DFT results

Compound  Space group  Method  Remark  E_mix (ref. NiFe and NiMn, both P2/m) [meV atom⁻¹]
Ni6MnFe5  Cm  HSE06 hybrid DFT  doubtful: it includes the strain energy of another functional's geometry  -33.02
Ni2MnFe  C2  r2SCAN meta-GGA  doubtful: the reference from which the result counts may be unsound  19.51